First-principles data

WGeSi (space group I4mm), germanium-site arsenic (As(Ge)), substitution level 1/9 by PBE (remark: doubtful: it includes the strain energy of another functional's geometry) => substitution energy 0.4 eV
Cd5SeTe4 (space group Cm), Mn substituting for Cd (site 1 of 5), 1 in 15 by PBE => net spin moment of the cell 5 μB, largest spin moment on one atom 4.756 μB